DFT results

formula & symmetry & case & functional & V/N [Å³/atom] \\
\hline
ZnC4H4SeS3 & P1 & at 2 GPa & PBEsol & 15.2 \\